Calculated properties

Within PBEsol ΔSCF on r2SCAN+rVV10 geometries, a C atom (bonded to 3 H and O; one of 4 alike) of intact adsorbed Hf(OMe)4 on dried amorphous SiO2, with strained, exposed Si and 1.4 free OH per nm² (coverage 0.69 per nm²) (remark: not checked against measurements; one small patch, and a learned potential made the glass; the surface is metastable, as it has a lower form; at best metastable, as a reacted form is lower) is found to have a core-level C 1s binding-energy shift (relative to C bonded to 3 H and O in gaseous Hf(OMe)4) of 0.76 eV. Within HSE06, As on Ga's site near the interface of Al2O3 on As-terminated In0.5Ga0.5As(001) (8.3 Å beneath the top (001) surface of In$_{0.5}$Ga$_{0.5}$As, As-terminated, in contact with Al$_2$O$_3$, interface 1) (remark: one site in one model; shallow levels aren't counted) is found to have a stable charge with the Fermi level at the VBM of In0.5Ga0.5As of 2 e and a stable charge with the Fermi level at the CBM of In0.5Ga0.5As of 0.00 e. Within r2SCAN, a peroxide defect formed by hole self-trapping (charge state +2) in amorphous In-Ga-Zn-O (In:Ga:Zn = 3:1:1) (within a few Å of a VBM O site, initial bond lengths: O–Zn 1.96 Å, O–In 1.99 and 2.23 Å) (remark: a learned potential made the glass; not checked against measurements, and a related check on crystals missed; one site in one model; the holes would rather be in the valence band) is found to have a transition level below conduction band (+2/0) of 1.17 eV and a transition level above valence band (+2/0) of -0.03 eV. Within rev-vdW-DF2//r2SCAN+rVV10, monomeric trimethylaluminum on bare AlN(10$\bar{1}$0) (molecular adsorbate, areal density 1.08 nm⁻²) (remark: not checked against measurements; at best metastable, as a reacted form is lower in r2SCAN+rVV10) is found to have an adsorption energy (against half a free Al2Me6 molecule) of -2.27 eV. A H–Si defect pair (H$_{i}$–Si$_{In}$) in bixbyite In$_2$O$_3$ (charge state +2, at the In site coordinated by 6 O at 2.13–2.23 Å) was studied in r2SCAN, where its Bader charge of In (one atom 4.5 Å from the defect's centre) equals 1.93 e and its Bader charge of In (one atom 4.6 Å from the defect's centre) equals 1.91 e. Within r2SCAN+rVV10, AlEt3 adsorbed on Si(111), with one H on each top Si atom (molecular adsorbate, areal density 0.87 nm⁻²) is found to have a net Bader charge on the adsorbate of -0.01 e and a vacuum level shift on adsorption of 0.20 eV. tetragonal (P42/nmc) HfO2 with Pb on 3.12% of the cation sites and compensating vacancies on 1.56% of the O sites (stress-free, one quasi-random Hf31PbO63 cell) was studied in r2SCAN+rVV10 (remark: the tetragonal cell is distorted, and is tetragonal only on average), where its mean Born effective charge of Pb equals 3.37 e, its mean Born effective charge of Hf equals 5.24 e and its mean Born effective charge of O equals -2.63 e. Within r2SCAN+rVV10//rev-vdW-DF2, CH$_3$OH* → CH$_3$* + OH* on Al-terminated Al$_3$Ti(110) (remark: the same calculation in rev-vdW-DF2 missed its lab check; may include the slab's own magnetism) is found to have an activation barrier from the adsorbed reactant of 1.14 eV and an energy of the transition state relative to the gas-phase reactant of 0.37 eV.